When MgTl₂SiTe₃Se in Cm, monoclinic is calculated with GGA-PBEsol, the harmonic mean of the directional hole effective masses is 0.373 m0, the Voigt–Reuss–Hill shear modulus is 13.26 GPa, the polycrystalline Young's modulus (Hill) is 33.99 GPa, the highest Gamma-point phonon wavenumber of the calculated cell is 373.8 cm⁻¹, the mixing enthalpy with respect to I4̄2m MgTl₂SiTe₄ and I4̄2m MgTl₂SiSe₄ is 4.492 meV/atom and the ν (Hill average) is 0.282. When the (110) surface plane of MnFe₃PtNi₃ in P4mm, tetragonal (film 3.7 angstroms in thickness) is calculated with GGA-PBEsol, the γ_surf is 2.46 J/m2. We ran PET-OMat-S (machine-learned potential) on the (100) surface of PdCo2Ge2 in P4/mbm (10.2 Å film) and found that its γ_surf is 1.58 J/m2. We ran GGA-PBEsol on Sr₂BaCd₃Pb₂Te₈ in C2/m, monoclinic and found that its V/N is 32.9 Å^3/atom. When a neutral La-on-Al antisite in LaZnAl2Si in I4mm (25-atom cell, from the pure elements) is calculated with MACE-MPA-0 (machine-learned potential), the formation enthalpy is 1.58 eV. When a neutral manganese antisite on the platinum site (site 1 of 4) in Sc₂MnPt₉ in P4/mmm, tetragonal (pure-element reservoirs, 24-atom supercell) is calculated with r²SCAN, the formation enthalpy is -0.44 eV. We ran HSE on tin substituting for aluminum in hexagonal CsAlF₄ (sublattice concentration 1/6) and found that its cell parameter a is 9.691 Å, its unit cell dimension c is 3.858 Å, its average bond length at the dopant site (6 nearest neighbors) is 2.123 Å and its ΔV_atom/V_atom is 6.531 %. When Bi4Te4SeS in P2/m is calculated with r²SCAN+rVV10, the V/N is 32.5 Å^3/atom. We ran rev-vdW-DF2 on the (112̄0) surface plane of YNi₂Ga in R3̄m, rhombohedral (film 12.3 angstroms in thickness) and found that its near-Fermi-level density of states (DOS, window half-width ≈ 0.2 eV) is 0.712 states/eV per atom. We ran GGA-PBEsol on the (001) surface plane of PtPd₈Sn₂ in Immm, orthorhombic (film 11.8 angstroms in thickness) and found that its near-Fermi-level density of states (DOS, window half-width ≈ 0.2 eV) is 0.637 states/eV per atom. We ran PBEsol+D3 on the (110) surface plane of MgAu₂Bi in P4/mmm, tetragonal (film 7.3 angstroms in thickness) and found that its near-Fermi-level density of states (DOS, window half-width ≈ 0.2 eV) is 0.373 states/eV per atom. When zinc substituting for gallium in Sr₃Ga₂As₄ in C2/m, monoclinic (sublattice concentration 1/6) is calculated with SevenNet-0 (machine-learned potential), the substitution energy E_sub is 0.17 eV. We ran GGA-PBEsol on magnesium substituting for zinc in LaPt₄Zn in Cmmm, orthorhombic (sublattice concentration 1/6) and found that its near-Fermi-level density of states (DOS, window half-width ≈ 0.4 eV) is 0.425 states/eV per atom. We ran r²SCAN on HfPt4Ni3 in C2/m and found that its max. atomic spin moment m_s is 0.966 Bohr magnetons. When the (100) surface of HgTlCl in P4/nmm (8.7 Å film) is calculated with r²SCAN, the min. internuclear distance is 2.850 Å. We ran HSE on the (112̄0) surface plane of ordered InP₀.₇₅Sb₀.₂₅ in R3m, rhombohedral (film 4.3 angstroms in thickness) and found that its electron affinity is 3.35 eV. When a neutral sulfur antisite on the nickel site (site 1 of 2) in Ni₂GaS₃ in Cc, monoclinic (36-atom host supercell) is calculated with r²SCAN, the average outward breathing displacement of the defect's nearest neighbours is 0.245 Å and the largest displacement magnitude among host-lattice atoms is 0.597 Å. When TiTa2Ge3Si3 in C2 is calculated with PET-OMat-S (machine-learned potential), the heat of formation is -0.37 eV/atom. We ran HISS on Th₇Te₁₂ in P6̄, hexagonal and found that its near-Fermi-level density of states (DOS, window half-width ≈ 0.4 eV) is 0.223 states/eV per atom. We ran r²SCAN on the (100) surface plane of LaAg₂Si₂ in I4/mmm, tetragonal (film 4.3 angstroms in thickness) and found that its near-Fermi-level density of states (DOS, window half-width ≈ 0.2 eV) is 0.417 states/eV per atom. When the (010) surface plane of Sc₂InAl₂N₅ in Imm2, orthorhombic (film 8.8 angstroms in thickness) is calculated with AM05, the electron affinity is 2.52 eV. We ran HSE on FeRh₂Al₃ in P4/mmm, tetragonal (remark: doubtful: it includes the strain energy of another functional's geometry) and found that its heat of formation is -0.88 eV/atom. When a neutral germanium vacancy defect (next to 4 Si) in ordered Si₀.₅Ge₀.₂Sn₀.₃ in Imm2, orthorhombic (pure-element reservoirs, 30-atom supercell) is calculated with HSE (remark: doubtful: it includes the strain energy of another functional's geometry), the formation enthalpy is 4.13 eV. We ran HSE on the (110) surface of Ti4Ta4W3 in C2/m (13.4 Å film) and found that its work function is 4.39 eV.